Calculated properties

crystal, symmetry, system, theory, remark, ΔE vs. Pmmm order [meV atom⁻¹]
Ta4VW, "Pmma, #51", -, DFT (LDA), doubtful: it includes the strain energy of another functional's geometry, -3.760
MgHfZnCd, "Amm2, #38", -, SG4, doubtful: it includes the strain energy of another functional's geometry, -14.47
Ba2AgAuIn, Imm2, -, SCAN+rVV10, doubtful: it includes the strain energy of another functional's geometry, -4.644
Cs4AuH3, Fmmm, Fmm2 order, hybrid DFT (HSE06), -, 1.606
FePd2PtNi4, "P2/m, #10", -, BEEF-vdW, doubtful: it includes the strain energy of another functional's geometry, 2.785
Y2ScInN4, "C2, #5", -, LAK, doubtful: it includes the strain energy of another functional's geometry, -17.48
PbCdSn2TeSe3, "C2, #5", -, DFT (PBEsol), -, 1.146
LaYMnRh2, Pmmn, -, optPBE-vdW, doubtful: it includes the strain energy of another functional's geometry, -5.360
MgFePdPt, "Pmma, #51", "Pmma ordered phase, 100% dissimilar pairs", TM, doubtful: it includes the strain energy of another functional's geometry, -5.418
Ta5Nb5Mn2, "Pmm2, #25", "Pmm2 ordered phase, 34% dissimilar pairs", MACE-MPA-0 (machine-learned potential), -, 0.074
TaNi3AlGa, "Pmm2, #25", -, MACE-MPA-0 (machine-learned potential), -, 1.859
Au3AgBi2In2, Cm, -, hybrid DFT (HSE06), doubtful: it includes the strain energy of another functional's geometry, -58.97
Pb4SSeTe2, "Pmm2, #25", -, TPSS, doubtful: it includes the strain energy of another functional's geometry, -33.97
Cr2Ru5Rh5, "P-4m2, #115", -, rVV10, doubtful: it includes the strain energy of another functional's geometry, -1.024
VZnHgGa, "I4/mmm, #139", -, vdW-DF-cx, doubtful: it includes the strain energy of another functional's geometry, 2.576
MgCd3S3Se, Fmmm, -, SCAN+rVV10, doubtful: it includes the strain energy of another functional's geometry, -5.378